Calculated properties

amorphous InGaZnO4 (cooled at 3 K/ps), O atom (bonded to 1 In, 1 Ga and 1 Zn; to 1 In and 1 Ga without the defect; 3.05 Å from the defect) at an O vacancy (charge 0; the missing O was bonded to 2 In, 1 Ga and 1 Zn; nearest metals Ga at 1.5 Å, Zn at 1.8 Å, In at 2.0 Å, In at 2.5 Å and Zn at 3.3 Å)
functional: DFT (r2SCAN)
remark: not checked against measurements; a learned potential made the glass; with the core hole its sign may differ
initial-state O 1s binding-energy shift (relative to its element's mean in the defect-free film): -0.50 eV
initial-state O 1s binding-energy shift (relative to the same atom without the defect): 0.15 eV